Within r2SCAN+rVV10, the reaction O-H* + MoO2Cl2 → O-MoO2Cl* + HCl at a full inhibitor layer of benzotriazole (bound by benzotriazole + OH* → C6H4N3* + H2O; 2.1 per nm²), less one molecule per cell, on amorphous SiO2 with 4.1 OH/nm² (1.45 nm² cell) (remark: not checked against measurements; one patch of a glass that a learned potential made; the reference layer relaxed to a lower form; the slab has a lower form) is found to have an ETS relative to the separated reactants of 0.23 eV, an activation energy Ea referenced to the adsorbed state of 1.08 eV, an energy of the adsorbed products relative to the separated reactants of -0.04 eV and a ΔE_rxn (separated reactants → separated products) of 0.30 eV.
The reaction Ru(EtCp)2 → C14H17Ru* + H* (by C-H scission; Ru(EtCp)2 = bis(ethylcyclopentadienyl)ruthenium) at a full inhibitor layer of 1,3-dimethylimidazol-2-ylidene (bound by IMe → C5H7N2* + ½ H2; 3.4 per nm²), less one molecule per cell, on bare Cu(111) surface (1.48 nm² cell) was studied in rev-vdW-DF2//r2SCAN+rVV10 (remark: not checked against measurements; an unconfirmed saddle), where its ETS relative to the separated reactants equals 1.10 eV, its activation energy Ea referenced to the adsorbed state equals 1.83 eV and its increase in TS energy caused by the inhibitor, relative to the uninhibited surface, each at its best site equals 0.76 eV.